Calculated properties

Crystal	Functional	Remark	Periphery-diffusion hopping rate per path along the foot of the step at 25 °C [s⁻¹]	Periphery-diffusion hopping rate per path along the foot of the step at 100 °C [s⁻¹]	Periphery-diffusion hopping rate per path along the foot of the step at 250 °C [s⁻¹]	Periphery-diffusion hopping rate per path along the foot of the step at 400 °C [s⁻¹]
Cu adatom at a close-packed step on Cu(100) with Zn at alternate step-edge sites	transition-state theory on RPBE with r2SCAN+rVV10's prefactor	the same calculation in r2SCAN+rVV10 missed its lab check on barriers; the added element's arrangement is assumed	1.2e+07	1.5e+08	2.8e+09	1.4e+10
isolated Rh adatom at an Ge-alloyed B-type step edge on Rh(111) (Ge in alternate edge sites)	transition-state theory on RPBE with PBEsol's prefactor	the same calculation in r2SCAN+rVV10 missed its lab check on barriers; the adatom is metastable, as it's lower once it enters or rearranges the surface; the added element's arrangement is assumed	4.1	930	440000	1.4e+07
single Ru adatom at a type-A step edge (square microfacet) of Ru(0001) with every third edge atom replaced by Ta	transition-state theory on RPBE with PBEsol's prefactor	the same calculation in r2SCAN+rVV10 missed its lab check on barriers; the added element's arrangement is assumed	6.4e-06	0.026	340	66000